Calculated properties

| Formula | Symmetry | Theory | Remark | Result |
|---|---|---|---|---|
| YbBO2(OH) | No. 14 | r2SCAN | - | reflectivity for light of wavelength 450 nm 9 %; reflectivity for light of wavelength 550 nm 12 %; reflectivity for light of wavelength 633 nm 13 %; reflectivity for light of wavelength 650 nm 16 % |
| C22H27Cl2NPb | C2 | r²SCAN+rVV10 | - | second-order elastic constant C46 -0.3 GPa |
| Zr4CN | No. 109 | r2SCAN | metallic, and in good metals electrons carry most of the heat | K/G 1.81; P-wave velocity V_P 6.77 km/s; v_t 3.81 km/s; v_m 4.24 km/s; Debye temperature θ_D 495 K; κ_ph,min 1.2 W/(m K) |
| Hf3Ti3CoTe2 | No. 189 | r2SCAN | - | absorption cross section per particle volume (C_abs/V) for a small sphere immersed in water, 400 to 700 nm 14 μm²/μm³; absorption cross section per particle volume (C_abs/V) for a small sphere immersed in water, 700 to 1350 nm 4.0 μm²/μm³ |
| Pd12Ag3Ge | No. 123 | r2SCAN | - | mean Pd Bader volume 15.5 Å^3; mean Ag Bader volume 15.0 Å^3; mean Ge Bader volume 13.1 Å^3 |
| NiPS | Pbcn | r²SCAN+rVV10 | - | m_e* along c 0.90 m0; effective electron mass in the b direction 1.3 m0; electron effective mass along a 3.5 m0 |
| Rb2KZn2F7 | No. 139 | r2SCAN | - | unsigned quadrupole coupling constant (QCC) of K 0.188 MHz; highest nuclear quadrupole resonance frequency of potassium 0.094 MHz; zinc electric field gradient (V_zz) -1.69 ×10²¹ V/m²; EFG asymmetry parameter η at the Zn site 0.00; unsigned quadrupole coupling constant (QCC) of Zn 4.99 MHz; highest nuclear quadrupole resonance frequency of zinc 1.50 MHz |
| KTh2Se6 | No. 71 | r²SCAN+rVV10 | - | shortest Se–Se bond length 2.73 Å; distance between the nearest thorium and selenium atoms 2.97 Å; distance between the nearest potassium and selenium atoms 3.36 Å |